DFT results

| Crystal | Symmetry | Functional | Remark | Result |
|---|---|---|---|---|
| PtN2O2 | R-3m, rhombohedral | DFT (LDA) | - | calculated lowest direct band-gap energy E_dir 2.233 eV |
| MgGe2O5 | Cmcm, orthorhombic | DFT-PBEsol | doubtful | hole effective mass (harmonic mean over directions) 2.143 m0 |
| V2Ni | P-3m1 | MS2 | - | DOS within ~0.2 eV of EF 1.382 states/eV per atom |
| Al3PAs2 | I4/mmm, tetragonal | DFT-PBEsol | without LO-TO splitting | highest Γ-point phonon frequency 290 cm-1 |